Computed values

Task: estimate the GGA-PBEsol result for MgPb₃Sn₂Se₆ in P3m1, No. 156.
Answer: G_Hill 29.73 GPa, E_Hill 75.81 GPa, single-crystal elastic constant C11 91.11 GPa, single-crystal elastic constant C12 33.29 GPa and single-crystal elastic constant C13 43.43 GPa

Q: What does r2SCAN+D3(BJ)-ATM give for Cd₂HgSSe₂ in Cmc2₁, No. 36?
A: The cell volume per atom is 27.5 A^3/atom.

Task: estimate the SevenNet-0 (machine-learned potential) result for Sc₅Al₃Ir₄Co₂Ni₂ in Pm, No. 6.
Answer: cell volume per atom 15.0 A^3/atom

Task: estimate the vdW-DF-cx result for a S dopant on an O site (S_O) (site 1 of 4) in Zn₂Si₃O₈ in C2/m, No. 12 (1 in every 24 substituted) (remark: doubtful: it includes the strain energy of another functional's geometry).
Answer: ΔE_sub 2.98 eV